Y2Pt3Si (space group Cmce) was studied in the learned potential PET-MAD, at its own relaxed structure and not DFT's, where its volume in a learned potential, at its own relaxed structure equals 19.16 Å³ per atom, its formation energy in a learned potential, at its own relaxed structures equals -1.269 eV per atom and its energy above rivals in a learned potential, at its own relaxed structures equals 23 meV per atom.

Ge3SbTe2 (space group R3m) was studied in r2SCAN+D4, where its net moment equals 0.00 μB/atom.

Within DFT-r2SCAN, Na2TcO2 (space group C2/m) is found to have a net moment of 0.00 μB/atom.

Ca3N2 (space group R-3c) was studied in a fit to the RPA's screening (on r2SCAN's bands), where its inverse range of the screening equals 1.27 Å⁻¹.

Rb2ZnFeO4 (space group I-4) was studied in DFT-PBE, where its largest atomic moment equals 2.69 μB, its magnetisation equals 0.00 T and its lead of parallel spins over the best other order equals -25 meV per magnetic atom.

Hg3Mn2Te2Cl6 (space group P-3m1) was studied in r2SCAN+rVV10, where its density equals 5.33 g/cm³, its energy above competing phases equals 8 meV/atom and its cohesive energy equals 2.75 eV/atom.

LiAgIn2Te4 (space group I-42m) was studied in DFT-r2SCAN, where its volume equals 33.5 Å³/atom.

Within r2SCAN+U, Ni2TeO6 (space group P312) is found to have a computed least direct gap of 1.35 eV.